Calculated properties

Within r²SCAN, BaY3(BO3)4 in R32 is found to have a Drude plasma energy ħΩ_p of 0.74 eV, an rms electron group velocity at E_F of 0.72 ×10⁵ m/s, a bulk resistivity × electron mean free path of 69.7 ×10⁻¹⁶ Ω m², a smallest principal plasma frequency of 0.56 eV, a ħω_p (max) of 0.82 eV and a product of resistivity and electron mean free path along the most favourable axis of 60.5 ×10⁻¹⁶ Ω m².
Within r²SCAN+U, Sr3Co2RuO9 in P1 is found to have a Drude plasma energy ħΩ_p of 1.12 eV, an rms electron group velocity at E_F of 1.18 ×10⁵ m/s, a bulk resistivity × electron mean free path of 49.6 ×10⁻¹⁶ Ω m², a smallest principal plasma frequency of 0.63 eV, a ħω_p (max) of 1.33 eV and a product of resistivity and electron mean free path along the most favourable axis of 36.7 ×10⁻¹⁶ Ω m².
Within r²SCAN, NdIr4B4 in P42/n is found to have a Drude plasma energy ħΩ_p of 2.41 eV, an rms electron group velocity at E_F of 3.35 ×10⁵ m/s, a bulk resistivity × electron mean free path of 30.5 ×10⁻¹⁶ Ω m², a smallest principal plasma frequency of 1.67 eV, a ħω_p (max) of 3.45 eV and a product of resistivity and electron mean free path along the most favourable axis of 16.7 ×10⁻¹⁶ Ω m².
Within r²SCAN, Rh4Ir5 in I4/mmm is found to have a Drude plasma energy ħΩ_p of 7.60 eV, an rms electron group velocity at E_F of 5.52 ×10⁵ m/s, a bulk resistivity × electron mean free path of 5.09 ×10⁻¹⁶ Ω m², a smallest principal plasma frequency of 7.42 eV, a ħω_p (max) of 7.68 eV and a product of resistivity and electron mean free path along the most favourable axis of 5.06 ×10⁻¹⁶ Ω m².
YbNi2Zn3 in P6/mmm was studied in r²SCAN, where its Drude plasma energy ħΩ_p equals 4.91 eV, its rms electron group velocity at E_F equals 4.80 ×10⁵ m/s, its bulk resistivity × electron mean free path equals 10.6 ×10⁻¹⁶ Ω m², its smallest principal plasma frequency equals 3.94 eV, its ħω_p (max) equals 6.42 eV and its product of resistivity and electron mean free path along the most favourable axis equals 6.42 ×10⁻¹⁶ Ω m².
SrPd4P2 in P42/mnm was studied in r²SCAN, where its Drude plasma energy ħΩ_p equals 3.54 eV, its rms electron group velocity at E_F equals 4.10 ×10⁵ m/s, its bulk resistivity × electron mean free path equals 17.9 ×10⁻¹⁶ Ω m², its smallest principal plasma frequency equals 3.01 eV, its ħω_p (max) equals 4.42 eV and its product of resistivity and electron mean free path along the most favourable axis equals 12.3 ×10⁻¹⁶ Ω m².
La2RuPt3As4 in P-4m2 was studied in r²SCAN, where its Drude plasma energy ħΩ_p equals 2.74 eV, its rms electron group velocity at E_F equals 4.55 ×10⁵ m/s, its bulk resistivity × electron mean free path equals 34.9 ×10⁻¹⁶ Ω m², its smallest principal plasma frequency equals 2.37 eV, its ħω_p (max) equals 2.91 eV and its product of resistivity and electron mean free path along the most favourable axis equals 30.6 ×10⁻¹⁶ Ω m².
Ru5Rh in Amm2 was studied in r²SCAN, where its Drude plasma energy ħΩ_p equals 6.92 eV, its rms electron group velocity at E_F equals 5.79 ×10⁵ m/s, its bulk resistivity × electron mean free path equals 6.32 ×10⁻¹⁶ Ω m², its smallest principal plasma frequency equals 5.80 eV, its ħω_p (max) equals 7.77 eV and its product of resistivity and electron mean free path along the most favourable axis equals 5.27 ×10⁻¹⁶ Ω m².
TaW in P21/m was studied in r²SCAN, where its Drude plasma energy ħΩ_p equals 7.19 eV, its rms electron group velocity at E_F equals 6.58 ×10⁵ m/s, its bulk resistivity × electron mean free path equals 7.07 ×10⁻¹⁶ Ω m², its smallest principal plasma frequency equals 6.80 eV, its ħω_p (max) equals 7.74 eV and its product of resistivity and electron mean free path along the most favourable axis equals 6.08 ×10⁻¹⁶ Ω m².
Within r²SCAN, Mg2AgAu2 in P4/mbm is found to have a Drude plasma energy ħΩ_p of 6.90 eV, an rms electron group velocity at E_F of 10.6 ×10⁵ m/s, a bulk resistivity × electron mean free path of 11.6 ×10⁻¹⁶ Ω m², a smallest principal plasma frequency of 6.80 eV, a ħω_p (max) of 7.10 eV and a product of resistivity and electron mean free path along the most favourable axis of 10.8 ×10⁻¹⁶ Ω m².
SrNi6Sn6 in Immm was studied in r²SCAN, where its Drude plasma energy ħΩ_p equals 3.14 eV, its rms electron group velocity at E_F equals 3.19 ×10⁵ m/s, its bulk resistivity × electron mean free path equals 17.6 ×10⁻¹⁶ Ω m², its smallest principal plasma frequency equals 2.49 eV, its ħω_p (max) equals 3.91 eV and its product of resistivity and electron mean free path along the most favourable axis equals 12.7 ×10⁻¹⁶ Ω m².
CaCo4Zn8 in I4/mmm was studied in r²SCAN, where its Drude plasma energy ħΩ_p equals 4.54 eV, its rms electron group velocity at E_F equals 6.07 ×10⁵ m/s, its bulk resistivity × electron mean free path equals 16.1 ×10⁻¹⁶ Ω m², its smallest principal plasma frequency equals 3.68 eV, its ħω_p (max) equals 4.92 eV and its product of resistivity and electron mean free path along the most favourable axis equals 14.0 ×10⁻¹⁶ Ω m².
SrSc3(BO3)4 in R32 was studied in r²SCAN, where its Drude plasma energy ħΩ_p equals 0.61 eV, its rms electron group velocity at E_F equals 0.70 ×10⁵ m/s, its bulk resistivity × electron mean free path equals 99.8 ×10⁻¹⁶ Ω m², its smallest principal plasma frequency equals 0.45 eV, its ħω_p (max) equals 0.67 eV and its product of resistivity and electron mean free path along the most favourable axis equals 85.9 ×10⁻¹⁶ Ω m².
Within r²SCAN, LaY2Cu4Ge4 in Immm is found to have a Drude plasma energy ħΩ_p of 2.98 eV, an rms electron group velocity at E_F of 5.42 ×10⁵ m/s, a bulk resistivity × electron mean free path of 31.7 ×10⁻¹⁶ Ω m², a smallest principal plasma frequency of 2.49 eV, a ħω_p (max) of 3.56 eV and a product of resistivity and electron mean free path along the most favourable axis of 24.3 ×10⁻¹⁶ Ω m².
Within r²SCAN, TiPd14In in P4/mmm is found to have a Drude plasma energy ħΩ_p of 3.96 eV, an rms electron group velocity at E_F of 3.17 ×10⁵ m/s, a bulk resistivity × electron mean free path of 12.0 ×10⁻¹⁶ Ω m², a smallest principal plasma frequency of 3.51 eV, a ħω_p (max) of 4.16 eV and a product of resistivity and electron mean free path along the most favourable axis of 11.3 ×10⁻¹⁶ Ω m².
CuBrCl3 in P-1 was studied in r²SCAN+rVV10, where its Drude plasma energy ħΩ_p equals 0.42 eV, its rms electron group velocity at E_F equals 1.61 ×10⁵ m/s, its bulk resistivity × electron mean free path equals 510 ×10⁻¹⁶ Ω m², its smallest principal plasma frequency equals 0.05 eV, its ħω_p (max) equals 0.64 eV and its product of resistivity and electron mean free path along the most favourable axis equals 241 ×10⁻¹⁶ Ω m².
SrAg2Ga2 in I4/mmm was studied in r²SCAN, where its Drude plasma energy ħΩ_p equals 5.28 eV, its rms electron group velocity at E_F equals 7.49 ×10⁵ m/s, its bulk resistivity × electron mean free path equals 14.4 ×10⁻¹⁶ Ω m², its smallest principal plasma frequency equals 4.85 eV, its ħω_p (max) equals 6.07 eV and its product of resistivity and electron mean free path along the most favourable axis equals 12.5 ×10⁻¹⁶ Ω m².
Within r²SCAN, NbO2 in P-1 is found to have a Drude plasma energy ħΩ_p of 2.45 eV, an rms electron group velocity at E_F of 3.58 ×10⁵ m/s, a bulk resistivity × electron mean free path of 30.6 ×10⁻¹⁶ Ω m², a smallest principal plasma frequency of 0.96 eV, a ħω_p (max) of 3.40 eV and a product of resistivity and electron mean free path along the most favourable axis of 17.2 ×10⁻¹⁶ Ω m².
LaIrInGa4 in P4/mmm was studied in r²SCAN, where its Drude plasma energy ħΩ_p equals 4.55 eV, its rms electron group velocity at E_F equals 7.28 ×10⁵ m/s, its bulk resistivity × electron mean free path equals 18.2 ×10⁻¹⁶ Ω m², its smallest principal plasma frequency equals 3.43 eV, its ħω_p (max) equals 5.02 eV and its product of resistivity and electron mean free path along the most favourable axis equals 14.8 ×10⁻¹⁶ Ω m².
L12 ScAl3 was studied in r²SCAN, where its Drude plasma energy ħΩ_p equals 5.94 eV, its rms electron group velocity at E_F equals 8.86 ×10⁵ m/s and its bulk resistivity × electron mean free path equals 13.2 ×10⁻¹⁶ Ω m².
La4SnSbS2 in P2/m was studied in r²SCAN+rVV10, where its Drude plasma energy ħΩ_p equals 2.98 eV, its rms electron group velocity at E_F equals 5.61 ×10⁵ m/s, its bulk resistivity × electron mean free path equals 31.2 ×10⁻¹⁶ Ω m², its smallest principal plasma frequency equals 2.96 eV, its ħω_p (max) equals 3.00 eV and its product of resistivity and electron mean free path along the most favourable axis equals 30.3 ×10⁻¹⁶ Ω m².
ScPtGe in P-62m was studied in r²SCAN, where its Drude plasma energy ħΩ_p equals 2.99 eV, its rms electron group velocity at E_F equals 4.66 ×10⁵ m/s, its bulk resistivity × electron mean free path equals 26.8 ×10⁻¹⁶ Ω m², its smallest principal plasma frequency equals 1.93 eV, its ħω_p (max) equals 4.40 eV and its product of resistivity and electron mean free path along the most favourable axis equals 12.8 ×10⁻¹⁶ Ω m².
ZrPoS in P3m1 was studied in r²SCAN+rVV10, where its Drude plasma energy ħΩ_p equals 1.70 eV, its rms electron group velocity at E_F equals 3.30 ×10⁵ m/s, its bulk resistivity × electron mean free path equals 72.5 ×10⁻¹⁶ Ω m², its smallest principal plasma frequency equals 0.42 eV, its ħω_p (max) equals 2.06 eV and its product of resistivity and electron mean free path along the most favourable axis equals 51.0 ×10⁻¹⁶ Ω m².
Within r²SCAN, half-Heusler ZrRuSb is found to have a Drude plasma energy ħΩ_p of 4.12 eV, an rms electron group velocity at E_F of 3.27 ×10⁵ m/s and a bulk resistivity × electron mean free path of 9.93 ×10⁻¹⁶ Ω m².